Within DFT (r2SCAN), hexagonal GdPdCd in P-62m, No. 189 is found to have an enthalpy of formation of -0.7 eV/atom.

cubic Na3AcO3 in Pm-3m, No. 221 was studied in DFT (r2SCAN), where its enthalpy of formation equals -2.1 eV/atom.

tetragonal BaSO4 in I4_1/amd, No. 141 was studied in DFT (r2SCAN), where its enthalpy of formation equals -2.4 eV/atom. As measured, BaSO4 (Pnma) has a formation enthalpy of -1473.2 kJ/mol (298 K).

Mn3O4 in I41/a was studied in DFT (PBE), where its enthalpy of formation equals -1.6 eV/atom. In experiments on Mn3O4 (I41/amd), the formation enthalpy is -1387.8 kJ/mol (298 K).

Within r2SCAN+rVV10, tetragonal Ba2ThS6 in P4_2/nmc, No. 137 is found to have an enthalpy of formation of -1.9 eV/atom.

Lu7Ni2Te2 in Imm2 was studied in DFT (r2SCAN), where its enthalpy of formation equals -0.7 eV/atom.

rhombohedral SmSn4Sb3Te2 in R-3m, No. 166 was studied in DFT (r2SCAN), where its enthalpy of formation equals -0.4 eV/atom.

Within DFT (r2SCAN), MnFe3B2 in Fmm2 is found to have an enthalpy of formation of -0.2 eV/atom.